We ran r2SCAN on ZnO-In₂O₃-SnO₂ glass (molar ratio 62.5:25:12.5) (remark: a learned potential made the glass) and found that its ε_s is 15.2.
We ran r2SCAN+rVV10 on glassy SiO2-BaO (39 mol% BaO, balance SiO2) (remark: a learned potential made the glass) and found that its mass density is 3.832 g/cm³, its tensile modulus is 49.8 GPa, its avg. CN of cations is 5.32, its mean bond length is 2.265 Å and its per-atom formation energy is -3.15 eV/atom.
When amorphous Hf67Ga27Zr6 oxide is calculated with r2SCAN+rVV10 (remark: a learned potential made the glass), the mass density is 8.195 g/cm³, the tensile modulus is 128 GPa, the avg. CN of cations is 5.95, the mean bond length is 2.066 Å and the per-atom formation energy is -3.30 eV/atom.
We ran r2SCAN on glassy SiO2-BaO-GeO2 (17 mol% BaO and 10 mol% GeO2, balance SiO2) (remark: a learned potential made the glass) and found that its ε_s is 6.35.
When glassy BaO/Al2O3-doped HfO2 (18.1 mol% BaO and 6.4 mol% Al2O3) is calculated with r2SCAN with HSE06's shift (remark: a learned potential made the glass), the calculated Tauc gap is 5.61 eV and the refractive index at a wavelength of 633 nm is 1.957.
When amorphous As33Ag20Se47 is calculated with r2SCAN+rVV10 (remark: a learned potential made the glass), the mass density is 5.545 g/cm³, the tensile modulus is 27.1 GPa, the average CN is 3.45, the mean bond length is 2.586 Å and the per-atom formation energy is -0.0275 eV/atom.
When melt-quenched amorphous Co70B25Ga5 is calculated with r2SCAN (remark: a learned potential made the glass), the mass density is 8.197 g/cm³, the average CN is 12.0, the mean bond length is 2.379 Å and the per-atom formation energy is -0.00569 eV/atom.
We ran r2SCAN on glassy Sn0.72In0.28O1.86 (remark: a learned potential made the glass) and found that its ε_s is 16.3.
We ran r2SCAN on glassy Se45Ge35Te20 (remark: a learned potential made the glass) and found that its ε_s is 12.3.
When glassy Ge48Se32S20 is calculated with r2SCAN with HSE06's shift (remark: a learned potential made the glass), the refractive index at a wavelength of 1550 nm is 3.312.
When glassy Ge0.81Si0.19O2 is calculated with r2SCAN+rVV10 (remark: a learned potential made the glass), the mass density is 3.439 g/cm³, the tensile modulus is 50.2 GPa, the avg. CN of cations is 4.06, the mean bond length is 1.728 Å and the per-atom formation energy is -1.94 eV/atom.
When glassy HfO1.02N0.65 is calculated with r2SCAN+rVV10 (remark: a learned potential made the glass), the mass density is 10.04 g/cm³, the tensile modulus is 172 GPa, the avg. CN of cations is 6.07, the mean bond length is 2.134 Å and the per-atom formation energy is -2.91 eV/atom.
We ran r2SCAN+rVV10 on glassy TiO2-La2O3 (25 mol% La2O3, balance TiO2) (remark: a learned potential made the glass) and found that its mass density is 4.995 g/cm³, its tensile modulus is 96.8 GPa, its avg. CN of cations is 6.29, its mean bond length is 2.209 Å and its per-atom formation energy is -3.56 eV/atom.
We ran r2SCAN+rVV10 on glassy TiO2/La2O3-doped HfO2 (9.2 mol% TiO2 and 2.6 mol% La2O3) (remark: a learned potential made the glass) and found that its mass density is 8.934 g/cm³, its tensile modulus is 143 GPa, its avg. CN of cations is 6.51, its mean bond length is 2.126 Å and its per-atom formation energy is -3.70 eV/atom.
We ran r2SCAN on glassy Al2O3/Y2O3-doped SiO2 (12.8 mol% Al2O3 and 9.1 mol% Y2O3) (remark: a learned potential made the glass) and found that its ΔE_form is -3.066 eV/atom.
When glassy Ta2O5-doped SiO2 (16.3 mol% Ta2O5) is calculated with a learned potential, the mass density is 3.525 g/cm³, the number density n is 63.37 atoms/nm³ and the cation coordination number (average) is 4.316.